DFT results

Si(110):H (one H atop each top-layer Si atom) at an added H coverage of 4.8 per nm², removal of one surface atom as SiH4(g), 1.25 nm² cell; rev-vdW-DF2//r2SCAN+rVV10 (remark: not checked against measurements; a rebuilt layer, which a real surface needn't reach; an upper bound); removal energy at the easiest site found, with any ligands taken from the surface: 0.72 eV
NH$_{2}$/NH-terminated β-Si$_{3}$N$_{4}$(0001) (6.0/6.0 per nm²) after swapping 6.0 NH$_{2}$ per nm² for Cl, removal of one surface atom as SiCl4(g), 1.50 nm² cell; HSE06//r2SCAN+rVV10 (remark: not checked against measurements; an upper bound); removal energy at the easiest site found, with any ligands taken from the surface: 7.38 eV
fluorinated α-Al2O3(0001), with 15.3 bridging F per nm², after adsorbing 4.4 HF per nm², removal of one surface atom as H2O(g), 1.37 nm² cell; HSE06//r2SCAN+rVV10 (remark: not checked against measurements; a rebuilt layer, which a real surface needn't reach; an upper bound); removal energy at the easiest site found, with any ligands taken from the surface: 1.05 eV
fluorinated HfO$_{2}$($\bar{1}$11) (monoclinic, rearranged, with F) following O → 2 F substitution at 0.8 sites/nm², removal of one surface atom as HfF4(g), 1.31 nm² cell; HSE06//r2SCAN+rVV10 (remark: not checked against measurements; a rebuilt layer, which a real surface needn't reach; an upper bound); removal energy at the easiest site found, with any ligands taken from the surface: 2.03 eV
monolayer MoS2, after replacing 2.9 S per nm² by O, removal of one surface atom as SO2(g), 1.40 nm² cell; rev-vdW-DF2//r2SCAN+rVV10 (remark: not checked against measurements; an upper bound); removal energy at the easiest site found, with any ligands taken from the surface: 8.43 eV
initially clean NiSi(010) (Pnma setting, b the shortest axis) after adsorption of 7.1 I/nm², removal of one surface atom as SiI4(g), 1.13 nm² cell; r2SCAN+rVV10 (remark: not checked against measurements; a rebuilt layer, which a real surface needn't reach; an upper bound; the starting surface has a lower form); removal energy at the easiest site found, with any ligands taken from the surface: 4.32 eV
clean (10$\bar{1}$0) surface of AlN following HBr adsorption to a coverage of 3.2 molecules/nm², removal of one surface atom as NH3(g), 0.93 nm² cell; rev-vdW-DF2//r2SCAN+rVV10 (remark: not checked against measurements; an upper bound); removal energy at the easiest site found, with any ligands taken from the surface: 5.59 eV
GaN(0001) (0.75 ML OH and 0.25 ML H$_{2}$O filling the Ga top sites) + 5.7 HF adsorbed per nm², removal of one surface atom as NH3(g), 1.05 nm² cell; rev-vdW-DF2//r2SCAN+rVV10 (remark: not checked against measurements; a rebuilt layer, which a real surface needn't reach; an upper bound; the polar slab has an unscreened field; the starting surface has a lower form); removal energy at the easiest site found, with any ligands taken from the surface: 2.13 eV